Task: estimate the harmonic transition-state theory on rev-vdW-DF2 result for the reaction CHCOH* → CHCO* + H* on Cu(111) (remark: this method missed its lab check on barriers; a much lower path may exist).
Answer: log10 of the forward rate constant in s⁻¹ (200 °C) 2.2, log10 of the forward rate constant in s⁻¹ (300 °C) 4.4, log10 of the forward rate constant in s⁻¹ (400 °C) 5.9, log10 of the backward rate constant in s⁻¹ (300 °C, per site at unit coverages) 0.8 and log10 of the reaction probability per collision from the gas (300 °C) 0.0

Task: estimate the PBEsol on HSE06 geometries result for Si on Ga's site next to a vacancy of Ga in wurtzite GaN (space group P63mc) (charge -1, spin 1/2, about C1 symmetry, nucleus: N with 4 Ga at 1.94 to 1.96 Å, 2.97 Å from the atom with the most spin).
Answer: isotropic ¹⁴N hyperfine coupling a 3.15 MHz, axial ¹⁴N hyperfine coupling b (A∥ = a + 2b) 1.99 MHz, quadrupole coupling eQVzz/h of ¹⁴N -0.11 MHz and net spin on the atom (in its Voronoi cell) 0.037 electrons

Q: What does r2SCAN give for F on O's site next to interstitial H in wurtzite BeO (space group P63mc) (in its lowest form at each charge) (remark: the pair may not be bound; not checked against measurements)?
A: The relaxation volume (charge +2, Fermi level at the valence band top) is 7.6 Å³, the relaxation volume (charge +2, Fermi level at the conduction band bottom) is 23.4 Å³, the slope of the formation energy with tensile biaxial strain in the (001) plane (charge +2, Fermi level at the valence band top) is -38 meV/%, the slope of the formation energy with tensile strain under uniaxial stress along [100] (charge +2, Fermi level at the valence band top, minimum over orientations) is -27 meV/% and the slope of the formation energy with tensile strain under uniaxial stress along [100] (charge +2, Fermi level at the valence band top, maximum over orientations) is -8 meV/%.

Task: estimate the a collision-limit estimate on r²SCAN-D4//PBE0-D3(BJ) result for the gas-phase reaction AlMe2F → AlMeF + Me (remark: not checked against measurements).
Answer: log10 of an upper bound on the high-pressure rate constant in s⁻¹ (200 °C) -17.9, log10 of an upper bound on the high-pressure rate constant in s⁻¹ (300 °C) -11.7 and log10 of an upper bound on the high-pressure rate constant in s⁻¹ (400 °C) -7.3

Q: What does r²SCAN+rVV10 give for adsorbed Ni atom (Ni_ad) on free-standing monolayer 1T-SnS2 (remark: such values missed their lab check)?
A: The transition level above valence band (+2/+1) is -0.48 eV, the transition level below conduction band (+2/+1) is 2.43 eV, the transition level relative to the vacuum level (+2/+1) is -7.59 eV, the transition level above valence band (+1/0) is 0.88 eV, the transition level below conduction band (+1/0) is 1.08 eV and the transition level relative to the vacuum level (+1/0) is -6.24 eV.

Task: estimate the r²SCAN-D4//ωB97X-D3(BJ) result for ion-pair production in the gas phase (e + Ru(C2H4)(CO) → C2H4⁺ + Ru(CO)⁻ + e) (remark: not checked against measurements; a ground state's spin is unsure).
Answer: thermochemical threshold energy at 0 K 10.58 eV

Task: estimate the r2SCAN result for an In atom (neighbours O at 1.99, 2.03, 2.07 and 2.11 Å; nearest metal Zn at 3.27 Å; 4.49 Å from the defect) at an O vacancy (charge +1; the missing O was bonded to 2 In, 1 Ga and 1 Zn; nearest metals Ga at 1.8 Å, Zn at 2.3 Å, In at 2.4 Å, In at 3.1 Å and Ga at 3.7 Å) in a-InGaZnO4 at a low density of 5.24 g/cm³ (remark: a learned potential made the glass; this form is never the stable one in HSE06).
Answer: net s spin on the atom (in its PAW sphere) 0.003 electrons, net p spin on the atom (in its PAW sphere) 0.001 electrons and net d spin on the atom (in its PAW sphere) 0.000 electrons

Q: What does optB88-vdW//rev-vdW-DF2 give for the reaction SiCl2OC(CH3)(CHC(CH3)(O))* → SiClOC(CH3)(CHC(CH3)(O))* + Cl* on Si-terminated CoSi2(111) (remark: the same calculation in rev-vdW-DF2 missed its lab check; the top lies below the separated reactants or products)?
A: The activation barrier from the adsorbed reactant is 0.06 eV.

Q: What does r²SCAN-D4//rev-vdW-DF2 give for solid Si8H8O12 (SMILES O1[SiH]2O[SiH]3O[SiH]4O[SiH]1O[SiH]1O[SiH](O2)O[SiH](O3)O[SiH](O4)O1) (crystal of discrete molecules packed in R-3, 1 f.u. in the primitive cell) (remark: the same calculation in rev-vdW-DF2 missed its lab check on differences between like compounds)?
A: The static sublimation energy (no vibrations) is 122.7 kJ/mol, the sublimation enthalpy at 298 K is 117.3 kJ/mol and the D4 dispersion part of the static sublimation energy is 87.8 kJ/mol.

Q: What does RPBE ΔSCF on r²SCAN+rVV10 geometries give for a surface Mo atom (bonded to 10 Mo, and to C of the adsorbate; level with the adsorbate-free surface's top heavy atom; one of 8 alike) beside the adsorbed product of the step AlMe* → Al* + Me* (earlier: AlMe3 monomer dissociates at its bond to Me, then the fragment gives Me to the face) on clean Mo(110) surface (at a coverage of 0.89/nm²) (remark: its lab check passed, but had no case like this; the product may have lower forms)?
A: The core-level Mo 3d5/2 binding energy (from the Fermi level, calibrated to one measured line) is 227.72 eV and the core-level Mo 3d5/2 binding-energy shift (relative to the substrate's own line) is -0.17 eV.

Task: estimate the rev-vdW-DF2 result for the reaction PF* → F* + P* on Al/Rh-terminated RhAl(110) (remark: this method missed its lab check; the path may rise further; only an estimate, as no saddle converged).
Answer: activation barrier from the adsorbed reactant 0.22 eV

Q: What does ωB97M-V//ωB97X-D3(BJ) give for gaseous MoOI2 (name: diiodooxomolybdenum)?
A: The Mo 4d share of the extra electron's orbital in the relaxed anion is 79 %, the Mo 5s share of the extra electron's orbital in the relaxed anion is 15 % and the root-mean-square radius of the extra electron's orbital in the relaxed anion is 1.5 Å.

Q: What does rev-vdW-DF2 give for the reaction SiI2CH3* → CH3* + SiI2* on Si-terminated TiSi(210) (axes b < c < a) (remark: further bonds break past the saddle)?
A: The C-Si distance in the transition state (breaking bond) is 2.23 Å, the magnitude of the transition state's imaginary frequency (rigid slab) is 246 cm-1, the net Bader charge on the adsorbate in the transition state is -0.97 e and the zero-point correction to the forward barrier is -0.08 eV.

Task: estimate the ωB97M-V/SMD//B3LYP-D4 result for the aqueous cleavage of the Si-O bond of Si(OSiH3)2(CH3)-OSiH3 (a cluster model of a low-k organosilicate) by water (helped by F⁻) (3 additional explicit water molecules, 1 M etchant, associative mechanism) (remark: this method missed its lab check; the change with temperature is unreliable).
Answer: Gibbs energy barrier at 80 °C (largest rise from the reactants or any minimum reached first) 114.9 kJ/mol and log10 of the Eyring rate per bond in s⁻¹ (80 °C, 1 mol/L of etchant) -4.1

Task: estimate the LAK on r²SCAN geometries result for N-doped SiGe (F-43m, 2.2×10²⁰ cm⁻³, 0.926% of Si sites substituted) (ordered alloy, neutral dopants in a periodic supercell, undoped r2SCAN lattice parameters, without SOC) (remark: not checked against measurements).
Answer: energy of the conduction valley at L relative to the band edge (undoped host) 0.451 eV

Task: estimate the r²SCAN+rVV10 result for tetragonal (P42/nmc) Hf0.5Zr0.5O2 with Ba on 6.25% of the cation sites and compensating vacancies on 3.12% of the O sites (clamped to the polar phase's (001) plane at -2% biaxial strain, in its own lowest orientation, one quasi-random Hf15Zr15Ba2O62 cell) (remark: the tetragonal cell is distorted, and is tetragonal only on average).
Answer: density 8.201 g/cm³ and effective polar phonon frequency 276 cm-1